DFT results

1. trigonal Ba$_6$PtNi (P$\bar{3}$1c, no. 163), Co atom occupying a Pt lattice site (CoPt), sublattice concentration 1/4: r²SCAN substitution energy 3.73 eV